Calculated properties

Crystal & Space group & System & Functional & Result & observed \\
\hline
CoTiLiGe & F-43m & (110) surface, nonmagnetic calculation & r2SCAN & E_surf 1.87 J m⁻² & - \\
rocksalt lead polonide & - & - & RPA on RPBE's orbitals, for r2SCAN's lowest face & surface energy in the random phase approximation 0.35 J m⁻² & - \\
La16MnPd31B32C16 & I-42m & - & PBEsol & net spin moment 0.00 μB per atom & - \\
orthorhombic perovskite TcSrO₃ & Pnma & - & r2SCAN & atomic volume 12.4 Å^3/atom & - \\
rhombohedral C60 polymer (carbon) & - & (10-14) surface & r2SCAN+rVV10 & valence band maximum below the vacuum level 5.36 eV & C60 (Fm-3m): ionisation energy 6.17 eV (threshold value) \\
MnHf₂₄Si₁₅ & Imm2 & - & PBEsol & E_form -0.80 eV atom⁻¹ & - \\
CaBi2Se4 & R-3m & - & r2SCAN+rVV10 & computed monolayer Eg,dir − Eg 0.28 eV; IP of the freestanding monolayer 6.31 eV; vacuum potential step across an isolated monolayer 0.00 eV; computed band gap increase from bulk to freestanding monolayer 0.58 eV; 2D magnetization M2D of a freestanding layer 0 μB per nm² & - \\
La2Pd4Ga3 & Cmce & (111) surface & r2SCAN & E_vac − EF 3.11 eV & - \\
Al₅Sb₃Te₃ & Pmm2 & - & r2SCAN & incompressibility 39 GPa & - \\
LaLu₈Y₇O₃₂ & Cm & - & HSE06 & bandgap calculated with spin–orbit coupling (SOC) 5.73 eV & - \\
Sc5MgIn3 & P63/mcm & - & r2SCAN & net spin moment 0.17 μB per atom & - \\
InCo₂Y₆ & Immm & (011) surface & r2SCAN & E_surf 1.12 J m⁻² & - \\
HfF4 & I4/mmm & no spin & r2SCAN & crystallographic density Dx 6.42 g/cc; E_coh per atom 5.93 eV atom⁻¹ & HfF4 (C2/c): density 7.1 g/cm³, cohesive energy 5.97 eV per atom (heats of formation) \\
Zr₂ScSi₂ & P4/mbm & (210) surface & r2SCAN+rVV10 & E_surf 2.19 J m⁻² & - \\
half-Heusler lithium zinc nitride & - & V_N⁰ center & r2SCAN with the RPA's correction & formation energy of a neutral N vacancy including the random phase approximation correction 2.59 eV & - \\
Cd₂HgTe₃ & P3m1 & V_Cd⁰ center, Cd-rich chemical potentials & r2SCAN+rVV10 & formation energy E_f 2.30 eV & - \\